* CdZn3S4 (P3m1), neutral Zn vacancy (site 1 of 3), 32-atom cell, from the pure elements: PET-OMat-S+D3(BJ) (machine-learned potential) formation energy 3.8 eV
* Li$_{3}$Ga$_{2}$(0001) slab (R$\bar{3}$m, #166), d$_{slab}$ = 9.2 Å: MS2 (remark: doubtful: it includes the strain energy of another functional's geometry) surface energy 2.0 J/m²
* YSc$_{5}$In$_{2}$N$_{8}$ (R3m, #160), Si substituting for N (site 7 of 8), 1 out of 24: r²SCAN+D3(BJ)-ATM net spin moment of the cell 1 μB, largest spin moment on one atom 0.180 μB
* ordered Sn$_{0.5}$Ge$_{0.5}$Sb(110) slab (I$\bar{4}$2d, #122), d$_{slab}$ = 8.6 Å: DFT (LDA) work function 4.5 eV